| crystal | symmetry | system | theory | remark | result |
|---|---|---|---|---|---|
| trigonal GaB2P2Sb | P3m1 | - | vdW-DF3-opt1 | doubtful: the gap is so narrow that the bands may be inverted | hole effective mass m_h* harmonically averaged over directions 0.232 m_0 |
| InGa7Se7S | P3m1 | at 1.5 GPa | r2SCAN+D3(BJ) | - | hole effective mass m_h* harmonically averaged over directions 0.293 m_0 |
| orthorhombic CsRb2CdF5 | Immm | -1.5% biaxial strain in the (100) plane | DFT-PBEsol | doubtful | hole effective mass m_h* harmonically averaged over directions 1.923 m_0 |
| monoclinic C5FeO5 | C2/c | - | DFT (LDA) | doubtful | hole effective mass m_h* harmonically averaged over directions 7.537 m_0 |
| orthorhombic ordered Cd0.6Hg0.4S | Imm2 | - | BEEF-vdW | - | hole effective mass m_h* harmonically averaged over directions 0.173 m_0; arithmetic mean of the Voigt and Reuss shear moduli 13.98 GPa; E_VRH 38.23 GPa; ν_H 0.367; polycrystalline P-wave velocity 3.479 km/s |
| Ca3In2O6 | I4/mmm | - | DFT-PBEsol | - | hole effective mass m_h* harmonically averaged over directions 0.924 m_0; median of the optical transition energies 6.880 eV |
| RaAgSF | P4/nmm | +3% uniaxial strain along [001], other dimensions held | mBJ | - | hole effective mass m_h* harmonically averaged over directions 1.258 m_0 |
| C12H12S4 | P21/c | - | optB88-vdW | - | hole effective mass m_h* harmonically averaged over directions 0.900 m_0 |
| rhombohedral LaCrO3 | R-3c | - | DFT-PBEsol | doubtful | hole effective mass m_h* harmonically averaged over directions 4.307 m_0 |
| triclinic C5H6N2O5 | P-1 | - | MGGAC | - | hole effective mass m_h* harmonically averaged over directions 2.249 m_0 |
| triclinic AgCdSbS4 | P1 | - | EV93 | - | hole effective mass m_h* harmonically averaged over directions 4.932 m_0 |
| cubic double perovskite Sr2ZnWO6 | - | - | DFT-PBEsol | doubtful | hole effective mass m_h* harmonically averaged over directions 0.683 m_0 |